Formula	Symmetry	System	Functional	Calculated band gap [eV]
U2Fe2Sn (100) surface	P4/mbm	film thickness 10.8 Å	r2SCAN	0.00